Calculated properties

- MgCdO2 in R3m, rhombohedral: MACE-MPA-0 (machine-learned potential) elastic-constant Debye temperature T_D 350.0 K
- HgBe3S2Se2 in Pmm2: GGA-PBEsol elastic-constant Debye temperature T_D 352.0 K
- PbVAsO6 in P312, trigonal: HSE elastic-constant Debye temperature T_D 392.5 K
- ScIn2Al in I-4m2, tetragonal: GGA-PBEsol elastic-constant Debye temperature T_D 334.5 K
- TaWRe2P4 in Fmm2, orthorhombic: GGA-PBEsol elastic-constant Debye temperature T_D 381.6 K
- AlHfNbO6 in P-31c, trigonal: GGA-PBEsol elastic-constant Debye temperature T_D 586.8 K
- Ga3B4P7 in I-4m2: GGA-PBEsol elastic-constant Debye temperature T_D 658.6 K
- SrPd2In5 in Immm, orthorhombic: GGA-PBEsol elastic-constant Debye temperature T_D 218.9 K
- MnAlSn in I4mm, tetragonal: HISS elastic-constant Debye temperature T_D 494.7 K
- GePb3C3Sn in Cm: PET-OMat-S (machine-learned potential) elastic-constant Debye temperature T_D 270.7 K
- YScCd in I4mm: HSE elastic-constant Debye temperature T_D 294.3 K
- LaIn2AuO6 in P-1, triclinic: GGA-PBEsol elastic-constant Debye temperature T_D 345.5 K
- PbGe5 in Imm2, orthorhombic: GGA-PBEsol elastic-constant Debye temperature T_D 260.9 K
- Y2Se3 in C2/c: GGA-PBEsol elastic-constant Debye temperature T_D 261.2 K
- TiGe2C3 in P6_3mc, hexagonal: GGA-PBEsol elastic-constant Debye temperature T_D 593.3 K
- CaLa2Cu in P4mm, tetragonal: GGA-PBEsol elastic-constant Debye temperature T_D 203.5 K
- HgMgC4N4S4 in I-4: GGA-PBEsol elastic-constant Debye temperature T_D 130.0 K
- Ba2CN2Cl2 in C2/m, monoclinic: SevenNet-0+D3(BJ) (machine-learned potential) elastic-constant Debye temperature T_D 195.6 K
- magnesium metasilicate in R32, rhombohedral: r²SCAN elastic-constant Debye temperature T_D 970.3 K [expt.: MgSiO3 (enstatite, Pbca): Debye temperature = 719 K]
- ScPdAg in Cmcm, orthorhombic: GGA-PBEsol elastic-constant Debye temperature T_D 279.8 K
- YZrIn in I4mm: GGA-PBEsol elastic-constant Debye temperature T_D 264.2 K
- VNi2 in Cmcm, orthorhombic: MACE-MPA-0 (machine-learned potential) elastic-constant Debye temperature T_D 450.4 K
- Rh6CuNiAl4 in I4/mmm: MACE-MPA-0 (machine-learned potential) elastic-constant Debye temperature T_D 451.8 K
- NaIrTe2 in P-3m1, trigonal: HISS elastic-constant Debye temperature T_D 226.8 K
- Mg2SnS3 in P-3m1, trigonal: LDA elastic-constant Debye temperature T_D 411.3 K
- TiSn2C3 in P63mc: GGA-PBEsol elastic-constant Debye temperature T_D 452.8 K
- YTlSSe in P-6m2: GGA-PBEsol elastic-constant Debye temperature T_D 223.8 K
- LuScN2 in C2/m, monoclinic: GGA-PBEsol elastic-constant Debye temperature T_D 614.3 K
- Sn2SiGe3 in Imm2, orthorhombic: SevenNet-l3i5 (machine-learned potential) elastic-constant Debye temperature T_D 217.2 K
- PtNi3Ge2Si2 in Amm2: GGA-PBEsol elastic-constant Debye temperature T_D 361.3 K
- CoIr3Sb4TeSe3 in R3, rhombohedral: PET-OMat-S (machine-learned potential) elastic-constant Debye temperature T_D 311.4 K
- Sc2InYN4 in P4mm: GGA-PBEsol elastic-constant Debye temperature T_D 643.9 K